Computed values

Compound	Symmetry	Functional	Mass per unit volume [g cm⁻³]	E_compound − E_competing phases [meV per atom]	Cohesive energy per atom [eV atom⁻¹]	Electronic DOS g(EF) [per eV per atom]
Pd₂Te	Cmc2₁, orthorhombic	r2SCAN meta-GGA	10.15	64	3.77	0.49